crystal & space group & method & result \\
\hline
cubic AgCdSb & #216 & r2SCAN+rVV10 & formation energy 0.01 eV/atom \\
tetragonal Sr2PdSn8 & #123 & r²SCAN & real part of the relative permittivity at 633 nm -23; optical dielectric constant (imaginary part, 633 nm) 22 \\
La2Au3InGe4 & P-4m2 & r²SCAN & interband part of Im ε(ω) at a photon energy of 0.5 eV 73; interband part of Im ε(ω) at a photon energy of 0.75 eV 50; interband part of Im ε(ω) at a photon energy of 1 eV 35; interband part of Im ε(ω) at a photon energy of 1.25 eV 25; interband part of Im ε(ω) at a photon energy of 1.5 eV 25; interband part of Im ε(ω) at a photon energy of 2 eV 22 \\
tetragonal ZrRhAu & #107 & r²SCAN & ρ × λ (worst axis) 24.2 ×10⁻¹⁶ Ω m² \\